Li2BeSiO4 (space group Pc)
functional: DFT (r2SCAN)
shear modulus: 79 GPa
Young's modulus: 193 GPa

ThNiIn (space group P-62m)
functional: r2SCAN+rVV10
shear modulus: 42.7 GPa
Young's modulus: 113 GPa

ZnSeO4 (space group I-4)
functional: DFT (r2SCAN)
shear modulus: 7.7 GPa
Young's modulus: 20 GPa

PaV3O6 (space group R3)
functional: DFT (r2SCAN)
shear modulus: 68 GPa
Young's modulus: 180 GPa

Th3OsC3 (space group Cmcm)
functional: DFT (r2SCAN)
shear modulus: 65 GPa
Young's modulus: 169 GPa

LiCaAs (space group Pnma)
functional: r2SCAN+rVV10
shear modulus: 38 GPa
Young's modulus: 90 GPa

ordered AgI1.5Cl0.5 (space group P-1)
functional: r2SCAN+rVV10
shear modulus: 6 GPa
Young's modulus: 17 GPa

Cr3P (space group I-4)
functional: DFT (r2SCAN)
shear modulus: 93 GPa
Young's modulus: 217 GPa

NdTiGe (space group P4/nmm)
functional: DFT (PBEsol)
shear modulus: 27 GPa
Young's modulus: 73 GPa

YSc3O (space group P21/c)
functional: DFT (r2SCAN)
shear modulus: 43.3 GPa
Young's modulus: 107 GPa

zinc blende BP (space group F-43m)
functional: DFT (r2SCAN)
shear modulus: 174 GPa
Young's modulus: 388 GPa
experimental value: shear modulus = 136 GPa, Young's modulus = 324 GPa

SrMn4O8 (space group P21/c)
functional: DFT (r2SCAN)
shear modulus: 59 GPa
Young's modulus: 146 GPa

SrH(OH) (space group P4/nmm)
functional: DFT (r2SCAN)
shear modulus: 34 GPa
Young's modulus: 84 GPa

CoAsS (space group Pmn21)
functional: DFT (r2SCAN)
shear modulus: 110 GPa
Young's modulus: 262 GPa

Gd6NiTe2 (space group P-62m)
functional: DFT (r2SCAN)
shear modulus: 26 GPa
Young's modulus: 67 GPa

Mn3Fe26 (space group R3m)
functional: DFT (r2SCAN)
shear modulus: 49 GPa
Young's modulus: 133 GPa

Ca2MgWO6 (space group P21/c)
functional: DFT (r2SCAN)
shear modulus: 87 GPa
Young's modulus: 219 GPa

Fe6Ga2B (space group P-62m)
functional: DFT (r2SCAN)
shear modulus: 78 GPa
Young's modulus: 202 GPa

Sr3Au8 (space group Immm)
functional: DFT (r2SCAN)
shear modulus: 15 GPa
Young's modulus: 43 GPa

Hf2PbC MAX phase
functional: DFT (r2SCAN)
shear modulus: 82 GPa
Young's modulus: 205 GPa

MnSnO3 (space group R3c)
functional: r2SCAN+U
shear modulus: 81 GPa
Young's modulus: 212 GPa

CdI2-type SiS2
functional: r2SCAN+rVV10
shear modulus: 32 GPa
Young's modulus: 79 GPa

Tl2CuAsO4 (space group P21)
functional: r2SCAN+U
shear modulus: 9 GPa
Young's modulus: 23 GPa

GdNi4B (space group P6/mmm)
functional: DFT (r2SCAN)
shear modulus: 82 GPa
Young's modulus: 212 GPa

CuAl8 (space group I4/mmm)
functional: DFT (r2SCAN)
shear modulus: 50 GPa
Young's modulus: 129 GPa

Li2Sr2Nb3O10 (space group I4/mmm)
functional: DFT (r2SCAN)
shear modulus: 78 GPa
Young's modulus: 195 GPa

Rb3OCl (space group Pnma)
functional: DFT (r2SCAN)
shear modulus: 8 GPa
Young's modulus: 21 GPa

Fe4CoGa (space group P3m1)
functional: DFT (r2SCAN)
shear modulus: 51 GPa
Young's modulus: 139 GPa

Tc3P (space group I-42m)
functional: DFT (r2SCAN)
shear modulus: 99 GPa
Young's modulus: 265 GPa

Ba4N2HBr (space group R-3m)
functional: DFT (r2SCAN)
shear modulus: 20 GPa
Young's modulus: 50 GPa

KV3O7 (space group Pmmn)
functional: r2SCAN+U
shear modulus: 25 GPa
Young's modulus: 59 GPa

SrMg5P4 (space group P-3m1)
functional: r2SCAN+rVV10
shear modulus: 36 GPa
Young's modulus: 91 GPa